DFT results

At the transition-state theory on r2SCAN+rVV10 level, one triplet O2 molecule in H-containing amorphous SiBCN (8 at.% H, simulated as Si₂₈B₂₄N₅₄C₈H₁₀) (at the bottleneck of one simulation cell, centered 0.59 Å from the nearest atom of the unperturbed glass, shortest guest–host contact O···Si 1.92 Å) (remark: not checked against measurements; the glass is a bond-switching model; bonds of the glass change; the search can miss sites where the gas takes an electron or reacts; for the intact gas, which may also react with the glass; the gas reacts beyond the saddle; counted from a lower form of the glass; the gas is partly an ion, which semilocal DFT favours; some of the gas's spin passes to the glass; another electronic state may be lower; uncertain by an order of magnitude or more; a real film may be far more permeable) shows a log10 of that cell's dilute-gas permeability in mol/(m s Pa) at 200 °C of -38.8 and a log10 of that cell's dilute-gas permeability in mol/(m s Pa) at 400 °C of -32.0.
According to r2SCAN on HSE06 geometries, the Zn_Si–Cuᵢ pair in diamond cubic Si (charge +1, spin 1, about C3v symmetry, nucleus: Si with 3 Si at 2.35 Å, 1 Zn at 2.55 Å and 1 Cu at 2.58 Å, with the most spin, mean of 3 alike) (remark: the ground state is unsure; probably depends on the cell's size; the isotropic part lacks core polarization) has a Fermi-contact hyperfine coupling a for silicon-29 of -28.5 MHz and an anisotropic HF interaction constant b for ²⁹Si (defined by A∥ = a + 2b) of -10.7 MHz.
According to hybrid DFT (HSE06), the Sb_Si defect in α-quartz SiO₂ (P3₂21) (ground-state configuration in each charge state) (remark: not checked against measurements) has a V_rel (q = -1, EF = VBM) of 29.2 Å³, a charge-state -1 relaxation volume, Fermi level pinned to the conduction band edge of 12.4 Å³, a change in formation energy per unit tensile biaxial strain in the (001) plane for charge state -1 with the Fermi level at the valence band maximum of -70 meV/%, a lowest slope of formation energy vs. tensile strain among defect orientations, uniaxial stress along [100], charge -1, Fermi level at the valence band maximum of -38 meV/% and a strain coefficient of the formation energy (tension positive) for uniaxial loading along [100] with free lateral relaxation, most positive over orientations, charge -1, Fermi level at EV of -24 meV/%.
At the ωB97M-V//PBE0-D3(BJ) level, the gas-phase reaction Rh(Me-amd)(C2H4)2 + H2 → RhH(C2H4)2 + HMe-amd (Me-amd: N,N'-dimethylacetamidinato) (remark: not checked against measurements; the saddle lies below the separated products; oxidative addition wasn't searched) shows a single-step enthalpy of the transition state relative to separated reactants at 298 K of 70.8 kJ/mol, an activation Gibbs energy ΔG‡ at 298 K and 1 bar for a single step, with separated reactants as the zero of energy of 113 kJ/mol, an activation Gibbs energy ΔG‡ at 500 K and 1 bar for a single step, with separated reactants as the zero of energy of 141 kJ/mol and an activation Gibbs energy ΔG‡ at 700 K and 1 bar for a single step, with separated reactants as the zero of energy of 170 kJ/mol.
At the r2SCAN ΔSCF level, an O atom (neighbours Ga at 1.83 Å (which has 4 O), Zn at 1.98 Å (4 O), In at 2.18 Å (3 O); 3.72 Å from the defect) at an O vacancy (charge 0; the missing O was bonded to 3 In; nearest metals In at 1.9 Å, In at 2.0 Å, In at 3.0 Å, Zn at 3.3 Å and In at 3.6 Å) in amorphous InGaZnO₄ with a low mass density of 4.75 g cm⁻³ (remark: not checked against measurements; a learned potential made the glass) shows an O 1s core-level shift (CLS) from the mean O binding energy in the pristine film of -0.51 eV.
At the PBE0-D3(BJ)//ωB97X-D3(BJ) level, the gas-phase dissociative electron attachment e⁻ + MoCp2Br → MoCp2 + Br⁻ (remark: not checked against measurements) shows a thermochemical threshold at 0 K of -0.32 eV.
According to HSE06-D3(BJ)//r2SCAN+rVV10, the reaction C5H7O2* + H* → Hacac at a full inhibitor layer of acetylacetone (enol) (bound by Hacac + OH* → C5H7O2* + H2O; 3.1 per nm²) on amorphous Ta2O5 with 4.7 OH per nm² (1.27 nm² cell) (remark: r2SCAN+rVV10 missed its lab check on layers' densities and losses; one patch of a glass that a learned potential made; other bonds change too; the gaseous product is hardly bound there; the slab has a lower form) has a reaction energy ΔE, products in the adsorbed state of 1.10 eV.
According to DFT (r2SCAN), a single interstitial Zn atom in a-MgAl₂O₄ (defect charge +2, energetically preferred site of each cell, arithmetic mean over cells) (remark: this method missed its lab check; a learned potential made the glass) has a d_min(Zn–X), X = any neighbouring atom of 1.98 angstrom.
According to PBEsol ΔSCF on r2SCAN+rVV10 geometries, a surface Al atom (bonded to F and 3 O; 1.6 Å below the adsorbate-free surface's top heavy atom) beside intact adsorbed aniline on amorphous Al2O3 with 7.2 F per nm² (coverage 0.90 per nm²) (remark: its lab check passed, but had no case like this; one small patch, and a learned potential made the glass; the surface is metastable, as it has a lower form; its calibration, in a metal, may not carry over; a bond of the surface opens) has an Al 2p3/2 core-electron binding energy (CEBE) from the adsorbate-free substrate's vacuum level on a scale anchored to one measured line of 80.86 eV.
According to r2SCAN+rVV10, a Pca2_1 HfO₂ (011) slab in vacuum (4 cation layers) (polar c axis, 1×2 supercell, 1 O²⁻ added to the positive surface and as many removed from the negative surface per 74 Å² cell, surfaces labeled by the as-cut polarization) (remark: not checked against measurements; the film left that phase as it relaxed, and what it became depends on the search) has an effective coordination number CN_eff for cation plane 1, starting from the surface with positive polarization charge of 5.7, an effective coordination number CN_eff for cation plane 2, starting from the surface with positive polarization charge of 6.2, an effective coordination number CN_eff for cation plane 3, starting from the surface with positive polarization charge of 6.1 and an effective coordination number CN_eff for cation plane 4, starting from the surface with positive polarization charge of 5.1.
According to r2SCAN+rVV10, Mo(CO)₆ on hydroxylated anatase TiO₂(001) with 4.7 terminal OH per nm² (non-dissociative adsorption, θ = 0.78 nm⁻²) (remark: the real surface's reconstruction is left out) has a closest H···O hydrogen-bonding contact, surface O-H as donor of 2.15 angstrom and a largest Δr(Mo–C) upon adsorption of 0.015 angstrom.
According to harmonic transition-state theory on r2SCAN+rVV10//rev-vdW-DF2, Ti(C₆H₆)* + C₆H₆* formation from Ti(C₆H₆)₂* on the (210) plane of TiSi with a terminating Si layer (unit cell edges b < c < a) (remark: the same calculation in rev-vdW-DF2 missed its lab check on barriers; DFT didn't follow the whole path) has a log10 kf(200 °C) in s⁻¹ of 6.0, a log10 kf(300 °C) in s⁻¹ of 7.0, a log10 kf(400 °C) in s⁻¹ of 7.8, a log10 of the backward rate constant in site⁻¹ s⁻¹ at 300 °C and unit coverages of 0.3 and a log10 γ at 300 °C, γ = reaction probability per gas-surface collision of -0.6.